With r²SCAN, we obtain for a Si vacancy near the interface of HfO2/SiO2 on Si(001) (1.7 Å into the Si from interface 1, the upper (001) face of Si against SiO2, at a site bonded to 4 Si) (remark: one site in one model; one charge is only metastable; includes a wider rearrangement of the stack; not converged with the cell's size; the same calculation in HSE06 missed its lab check) a transition level above valence band of Si (-1/-2) of 0.93 eV.
With TASK, we obtain for a silicon vacancy (V_Si) in the vicinity of the Si(111)-SiO$_{2}$ interface (1.9 Å into the Si from interface 1, at a site bonded to 4 Si) (remark: one site in one model; a metastable level in HSE06; a nearby site is lower; a lower state of another sort isn't counted; the carrier is trapped on other atoms nearby; the same calculation in HSE06 missed its lab check) a transition level above valence band of Si (-1/-2) of 0.78 eV.